Simulation summary

HfO2/SiO2 bilayer on (001)-oriented Si0.75Ge0.25 epitaxially strained to the Si lattice, Ge atom (bonded to 1 B at 2.08 Å, 2 Si at 2.38 to 2.40 Å and 1 Ge at 2.43 Å; bonded to the added B; 1.7 Å into the Si0.75Ge0.25 from the Si0.75Ge0.25/SiO2 interface at the channel's lower face) at a Si dangling bond (backed by two Ge and one O) with B in place of the Si (charge 0; 0.9 Å into the Si0.75Ge0.25 from the Si0.75Ge0.25/SiO2 interface at the channel's lower face) in a stack
functional: HSE06 ΔSCF
remark: atoms' shifts narrowly missed their lab check; one small model of the interface; the alloy is an ordered stand-in
core-level Ge 2p binding-energy shift (relative to the mean line inside the Si0.75Ge0.25 without the defect): -0.12 eV

germanium (Ge), N(Ge)-Sb(Ge) pair, at the measured lattice, charge 0, atom: Ge with 1 N at 1.94 Å and 3 Ge at 2.44 to 2.53 Å, 1.9 Å from the defect
functional: PBEsol ΔSCF on r2SCAN geometries
remark: such values missed their lab check; one k-point can split like atoms by about 0.3 eV
core-level Ge 2p binding-energy shift (relative to the perfect crystal): 0.39 eV

Al2O3 on (001)-oriented Ge, Ge atom (bonded to 1 N at 1.92 Å and 3 Ge at 2.43 to 2.54 Å; bonded to the added N; 1.9 Å into the Ge from the interface) at a Ge dangling bond (backed by three Ge) with N in place of the Ge (charge 0; 1.1 Å into the Ge from the interface) in a stack
functional: r2SCAN ΔSCF on HSE06 geometries
remark: atoms' shifts narrowly missed their lab check; one small model of the interface
core-level Ge 2p binding-energy shift (relative to the same atom without the defect): 0.49 eV

carbon (C) [Fd-3m, cubic], Ge(C)-O(C) pair, charge +2, atom: Ge with 3 C at 1.76 Å and 1 O at 1.82 Å, part of the defect
functional: HSE06 ΔSCF on r2SCAN geometries
remark: such values missed their lab check; one k-point can split like atoms by about 0.3 eV
core-level Ge 2p binding-energy shift (relative to Ge on C's site at charge 0): 3.09 eV

Si0.5Ge0.5 biaxially strained to match the underlying Si(001) substrate, Ge atom (bonded to 3 Si at 2.41 to 2.46 Å; 3.5 Å from the defect's centre; 0.5 Å into the Si0.5Ge0.5 from the interface) at a Si vacancy (charge -2; 2.0 Å into the Si from the interface) in a stack
functional: HSE06 ΔSCF
remark: atoms' shifts narrowly missed their lab check; one small model of the interface
core-level Ge 2p binding-energy shift (relative to the same atom without the defect): -1.08 eV

wurtzite GaN [P63mc], Cd on Ga's site next to Ge on Ga's site, charge 0, atom: Ge with 4 N at 1.83 to 1.90 Å, part of the defect
functional: PBEsol ΔSCF on r2SCAN geometries
remark: such values missed their lab check
core-level Ge 2p binding-energy shift (relative to Ge on Ga's site at charge +1): -0.51 eV

beta-trisilicon tetranitride [P6_3/m, hexagonal], Ge(Si)-V(N) pair, charge +3, on the N site with 3 Si at 1.73 Å, atom: Ge with 3 N at 1.75 to 1.76 Å, part of the defect
functional: r2SCAN ΔSCF
remark: such values missed their lab check
core-level Ge 2p binding-energy shift (relative to Ge on Si's site at charge 0): 2.25 eV
initial-state part of the Ge 2p shift (relative to Ge on Si's site at charge 0): 2.42 eV
final-state (screening) part of the Ge 2p shift (relative to Ge on Si's site at charge 0): -0.17 eV

hexagonal La2O3 [P-3m1], Ge on La's site next to a vacancy of La, charge -2, atom: Ge with 4 O at 1.76 to 1.80 Å, part of the defect
functional: r2SCAN ΔSCF
remark: such values missed their lab check
core-level Ge 2p binding-energy shift (relative to Ge on La's site at charge +1): -0.50 eV
initial-state part of the Ge 2p shift (relative to Ge on La's site at charge +1): -0.51 eV
final-state (screening) part of the Ge 2p shift (relative to Ge on La's site at charge +1): 0.01 eV